DFT results

Formula & Symmetry & Case & Theory & Result & experiment \\
\hline
InGaAl₄N₅As & Cm & - & r2SCAN & density 4.680 g/cm³; mean distance to the nearest neighbour 1.952 Å; lattice constant a 17.85 Å; lattice constant b 3.296 Å; lattice constant c 5.277 Å; β of the conventional cell 90.39 ° & - \\
Hf₃SnSe₆Te₂ & P2/m & - & r2SCAN+D3(BJ) & density 6.941 g/cm³; mean distance to the nearest neighbour 2.718 Å; lattice constant a 6.708 Å; lattice constant b 3.800 Å; lattice constant c 12.98 Å; β of the conventional cell 90.62 ° & - \\
Mg2Ta2Ti & I4/mmm & - & r2SCAN & density 8.073 g/cm³; mean distance to the nearest neighbour 2.826 Å; lattice constant a 2.826 Å; lattice constant c 23.61 Å; mean distance from the Ta site to its 12 nearest neighbours 2.980 Å & - \\
CdZn₃S₃Se & R3m & - & r2SCAN & density 4.620 g/cm³; mean distance to the nearest neighbour 2.374 Å; lattice constant a 3.935 Å; lattice constant c 38.90 Å; mean distance from the Zn site to its 4 nearest neighbours 2.391 Å & - \\
Al₅P₃AsSb & R3m & - & r2SCAN & density 3.115 g/cm³; mean distance to the nearest neighbour 2.413 Å; lattice constant a 3.996 Å; lattice constant c 49.10 Å; mean distance from the Al site to its 4 nearest neighbours 2.452 Å & - \\
manganese disilicide & P6₄22 & - & r2SCAN & density 5.363 g/cm³; mean distance to the nearest neighbour 2.464 Å; lattice constant a 4.322 Å; lattice constant c 6.380 Å; mean distance from the Mn site to its 10 nearest neighbours 2.483 Å & MnSi2 (phase not stated): density 5.24 g/cm³ (286 K) \\
SnGeSe₂ & Cm & - & r2SCAN+rVV10 & density 4.819 g/cm³; mean distance to the nearest neighbour 2.604 Å; lattice constant a 15.73 Å; lattice constant b 3.759 Å; lattice constant c 11.26 Å; β of the conventional cell 133.7 ° & - \\
SrMg₂As₂ & I4/mmm & - & HSE06 & density 3.907 g/cm³; mean distance to the nearest neighbour 2.824 Å; lattice constant a 4.243 Å; lattice constant c 13.51 Å; mean distance from the Mg site to its 4 nearest neighbours 2.659 Å & - \\
Ca₃In₂Ga & Cmmm & - & r2SCAN & density 4.308 g/cm³; mean distance to the nearest neighbour 3.219 Å; lattice constant a 5.352 Å; lattice constant b 16.06 Å; lattice constant c 3.764 Å; mean distance from the Ga site to its 14 nearest neighbours 3.475 Å & - \\
In₄Co₄BiSb₃ & P-43m & ε_[110] = +2%, uniaxial & r2SCAN & density 8.815 g/cm³; mean distance to the nearest neighbour 2.652 Å; shortest distance from Bi to its first shell of neighbours 2.734 Å; longest distance from Bi to its first shell of neighbours 3.113 Å; mean transverse strain -0.628 % & - \\
GaB₃Sb₄ & Pmm2 & - & r2SCAN & density 5.979 g/cm³; mean distance to the nearest neighbour 2.329 Å; lattice constant a 3.844 Å; lattice constant b 7.758 Å; lattice constant c 5.487 Å; mean distance from B to its 4 nearest neighbours 2.314 Å & - \\
Nb₃WS₈ & R3m & - & r2SCAN+D3(BJ) & density 5.248 g/cm³; mean distance to the nearest neighbour 2.429 Å; lattice constant a 6.588 Å; lattice constant c 18.16 Å; mean distance from the W site to its 6 nearest neighbours 2.420 Å & - \\
NbPt₃S₈ & P-3m1 & - & r2SCAN+rVV10 & density 6.592 g/cm³; mean distance to the nearest neighbour 2.404 Å; lattice constant a 7.052 Å; lattice constant c 5.467 Å; mean distance from the Pt site to its 6 nearest neighbours 2.400 Å & - \\
La2GeSi & Amm2 & - & r2SCAN & density 5.929 g/cm³; mean distance to the nearest neighbour 2.889 Å; lattice constant a 4.056 Å; lattice constant b 4.622 Å; lattice constant c 11.31 Å; mean distance from the Ge site to its 2 nearest neighbours 2.611 Å & - \\
BaCaOS & P6₃mc & - & r2SCAN & density 3.605 g/cm³; mean distance to the nearest neighbour 2.409 Å; lattice constant a 4.297 Å; lattice constant c 12.99 Å; mean distance from the Ca site to its first shell of neighbours 2.137 Å & - \\
Ba2SrMg6N6 & P-31m & - & r2SCAN & density 4.296 g/cm³; mean distance to the nearest neighbour 2.303 Å; lattice constant a 6.333 Å; lattice constant c 6.589 Å; mean distance from Sr to its 6 nearest neighbours 2.834 Å; mean distance from Ba to its 6 nearest neighbours 2.859 Å & - \\